With rev-vdW-DF2, we obtain for the elementary step MoBr₄* + Al* → MoBr₃* + AlBr* on Mo(110) (remark: this method missed its lab check; close to its periodic image, so may depend on the cell's size; a reactant or product has no intact minimum; further bonds break past the saddle) an activation barrier from the separately adsorbed reactants of 0.40 eV.